## TiSi$_2$ in Cmcm, gallium atom occupying a silicon lattice site, the lowest of the inequivalent sites
DFT-r2SCAN results
Bader charge on Ga: -0.20 e
atomic magnetic moment of gallium: 0 Bohr magnetons
Ω$_{rel}$: 2.1 Å3
nearest Ga–Si separation: 2.53 Å
nearest Ga–Ti separation: 2.70 Å

## cubic GaAs, oxygen atom occupying an arsenic lattice site adjacent to a gallium-on-arsenic antisite, charge -1
DFT-r2SCAN results
Bader charge of one Ga atom 1.8 Å from the defect center: 0.39 e
Bader charge of one Ga atom 2.2 Å from the defect center: -0.06 e
Ga Bader charge (mean of 2 atoms, 2.8 Å from defect centre): 0.90 e
Ga Bader charge (mean of 2 atoms, 3.2 Å from defect centre): 0.45 e
Bader charge of one Ga atom 3.9 Å from the defect center: 0.91 e
As Bader charge (mean of 2 atoms, 4.3 Å from defect centre): -0.67 e

## bare β-Ga2O3(010), surface Ga atom (bonded to 3 O, and to Br of the adsorbate; 0.1 Å below the adsorbate-free surface's top heavy atom; Ga-O 1.76 to 1.87 Å, Ga-adsorbate Br 2.57 Å) beside reacted HBr (split into Br (on Ga) and H (on O)), coverage 0.73 per nm²
r2SCAN on r2SCAN+rVV10 geometries results
remark: the surface is metastable, as it has a lower form; other products may be lower
Ga Bader charge (ground state): 1.79 e
Bader charge of Ga with the core hole (hole charge included): 2.12 e

## TaN in P$\bar{6}$2m, gallium atom occupying a tantalum lattice site, the lowest of the inequivalent sites
DFT-r2SCAN results
Bader charge on Ga: 1.10 e
atomic magnetic moment of gallium: 0 Bohr magnetons
Ω$_{rel}$: -0.8 Å3
nearest Ga–N separation: 2.00 Å

## Mo$_2$N in I4$_1$/amd, migration of the gallium interstitial
DFT-r2SCAN results
net atomic charge of Ga from Bader analysis, lowest-energy state: -0.40 e
magnetic moment of the gallium atom in the minimum-energy configuration: 0 Bohr magnetons
defect relaxation volume in the ground state: 17.0 Å3
shortest Ga–Mo interatomic distance in the most stable configuration: 2.33 Å
shortest Ga–N interatomic distance in the most stable configuration: 2.87 Å

## TiTaN$_2$ in I4$_1$/amd, gallium–vacancy pair moving on the nitrogen sublattice, an ordered alloy
DFT-r2SCAN results
net atomic charge of Ga from Bader analysis, lowest-energy state: -1.12 e
magnetic moment of the gallium atom in the minimum-energy configuration: 0 Bohr magnetons
defect relaxation volume in the ground state: 11.2 Å3
shortest Ga–Ti interatomic distance in the most stable configuration: 2.31 Å
shortest Ga–Ta interatomic distance in the most stable configuration: 2.39 Å
shortest Ga–N interatomic distance in the most stable configuration: 2.94 Å